Simulation summary

cubic Sr<sub>6</sub>GeO<sub>8</sub> (Fm-3m) was studied in PBEsol, where its shear modulus (Hill average) equals 57.39 GPa, its Young's modulus (Hill average) equals 143.6 GPa, its elastic constant C11 equals 182.7 GPa and its elastic constant C12 equals 52.98 GPa.
rhombohedral Ga<sub>7</sub>N<sub>3</sub>Sb<sub>4</sub> (R3) was studied in PET-OMAD-S (machine-learned potential), where its shear modulus (Hill average) equals 41.95 GPa, its Young's modulus (Hill average) equals 107.6 GPa, its elastic constant C11 equals 149.7 GPa, its elastic constant C12 equals 46.61 GPa, its elastic constant C13 equals 47.79 GPa and its elastic constant C33 equals 160.4 GPa.
Np4AsP3 (Im-3m) was studied in MACE-MPA-0 (machine-learned potential), where its shear modulus (Hill average) equals 24.19 GPa, its Young's modulus (Hill average) equals 67.99 GPa, its highest zone-centre vibration of the computed cell equals 247.1 cm⁻¹, its Poisson's ratio (Hill average) equals 0.405, its longitudinal speed of sound in a polycrystal equals 3.609 km/s and its transverse speed of sound in a polycrystal equals 1.439 km/s.
orthorhombic CuScSrTe<sub>3</sub> (Cmcm) was studied in SevenNet-l3i5 (machine-learned potential), where its shear modulus (Hill average) equals 11.94 GPa, its Young's modulus (Hill average) equals 32.35 GPa, its Poisson's ratio (Hill average) equals 0.355, its longitudinal speed of sound in a polycrystal equals 3.062 km/s, its transverse speed of sound in a polycrystal equals 1.454 km/s and its elastic Debye temperature equals 159.7 K.
IrZnIn2 (P63/mmc) was studied in MACE-MPA-0 (machine-learned potential), where its shear modulus (Hill average) equals 30.94 GPa, its Young's modulus (Hill average) equals 84.74 GPa, its elastic constant C11 equals 149.0 GPa, its elastic constant C12 equals 102.5 GPa, its elastic constant C13 equals 63.07 GPa and its elastic constant C33 equals 218.5 GPa.
orthorhombic Ta<sub>2</sub>MgS<sub>4</sub> (Pnnm) was studied in PET-MAD-S 1.6+D3(BJ) (machine-learned potential), where its shear modulus (Hill average) equals 60.27 GPa, its Young's modulus (Hill average) equals 148.4 GPa, its Poisson's ratio (Hill average) equals 0.231, its longitudinal speed of sound in a polycrystal equals 5.000 km/s, its transverse speed of sound in a polycrystal equals 2.957 km/s and its elastic Debye temperature equals 374.2 K.
Within MACE-MPA-0 (machine-learned potential), RhCo3 (R-3m) is found to have a shear modulus (Hill average) of 106.1 GPa, a Young's modulus (Hill average) of 271.8 GPa, an elastic constant C11 of 389.7 GPa, an elastic constant C12 of 144.8 GPa, an elastic constant C13 of 105.2 GPa and an elastic constant C33 of 374.0 GPa.
monoclinic Bi<sub>3</sub>PtNi (P2<sub>1</sub>/m) was studied in MACE-MPA-0 (machine-learned potential), where its shear modulus (Hill average) equals 19.89 GPa, its Young's modulus (Hill average) equals 53.52 GPa, its highest zone-centre vibration of the computed cell equals 165.8 cm⁻¹, its Poisson's ratio (Hill average) equals 0.345, its longitudinal speed of sound in a polycrystal equals 2.635 km/s and its transverse speed of sound in a polycrystal equals 1.280 km/s.